Computed values

VNiPt2 [P4/mmm] by MS0 → density of states within about 0.2 eV of the Fermi energy 0.731 states/eV per atom, average electron speed at the Fermi level 3.462 10⁵ m/s, spin polarization around the Fermi energy 5.53 %, largest local magnetic moment (spin contribution) 1.332 μB
Ru5GeSi4 [P4/mmm] by LDA → density of states within about 0.2 eV of the Fermi energy 0.107 states/eV per atom
TiOsCoGa [F-43m] by vdW-DF3-opt2 → density of states within about 0.2 eV of the Fermi energy 0.259 states/eV per atom, average electron speed at the Fermi level 2.146 10⁵ m/s, VRH shear modulus G 104.5 GPa, E_VRH 271.8 GPa, c11 344.5 GPa, c12 167.3 GPa
CSbTi6 [R-3] by vdW-DF-cx → density of states within about 0.2 eV of the Fermi energy 0.708 states/eV per atom
BaGaSnZn2 [I4mm] by LDA → density of states within about 0.2 eV of the Fermi energy 0.341 states/eV per atom
MoIr2Al [P4/mmm], on the lattice of MoNi2Al by r²SCAN → density of states within about 0.2 eV of the Fermi energy 0.297 states/eV per atom, average electron speed at the Fermi level 7.083 10⁵ m/s
Ba2Cu [I4/mmm], on the lattice of Ba2Ag by r²SCAN+SOC → density of states within about 0.2 eV of the Fermi energy 0.950 states/eV per atom, average electron speed at the Fermi level 3.756 10⁵ m/s
Pt2GaSi [P4/mmm] by WC → density of states within about 0.2 eV of the Fermi energy 0.334 states/eV per atom, average electron speed at the Fermi level 7.971 10⁵ m/s